Computed values

When the reaction SiH3CH3(g) → SiH2CH3* + H* (dissociative adsorption) at two top atoms that face each other across a trough (bare Si and bare Si) on H/Si(110) surface, H-covered everywhere but the reaction site (lateral cell area of 1.25 nm²) is calculated with r2SCAN+rVV10, the bond distance of the new Si-Si bond in the product state is 2.36 angstrom and the length of the newly formed H-Si bond in the product is 1.49 angstrom.